Calculated properties

Formula & Case & Functional & Remark & Standard Gibbs free energy change at 25 °C [kJ/mol] \\
\hline
aqueous conversion of [RuO3(OH)(H2O)]⁻ (trigonal bipyramidal, triplet) to [RuO2(OH)3]⁻ (trigonal bipyramidal, singlet) & water gained or lost referenced to the liquid & ωB97M-V/SMD//B3LYP-D4 with no outer waters & not checked against measurements & 10.5 \\